Simulation summary

With PBEsol on HSE06 geometries, we obtain for Co on Al's site in alpha-Al2O3 (space group R-3c) (charge -2, spin 1, about C3 symmetry, nucleus: Al with 6 O at 1.78 to 2.00 Å, 3.56 Å from the atom with the most spin, mean of 3 alike) (remark: the isotropic part lacks core polarization) an isotropic ²⁷Al hyperfine coupling a of 1.22 MHz and an axial ²⁷Al hyperfine coupling b (A∥ = a + 2b) of 0.42 MHz.
With hybrid DFT (HSE06), we obtain for substitutional Co on the Al site in wurtzite aluminum nitride (space group P63mc) (charge +1, spin 5/2, about C3v symmetry, nucleus: Al with 4 N at 1.89 Å, 4.99 Å from the atom with the most spin) (remark: the isotropic part lacks core polarization) an isotropic ²⁷Al hyperfine coupling a of 0.19 MHz and an axial ²⁷Al hyperfine coupling b (A∥ = a + 2b) of 0.16 MHz.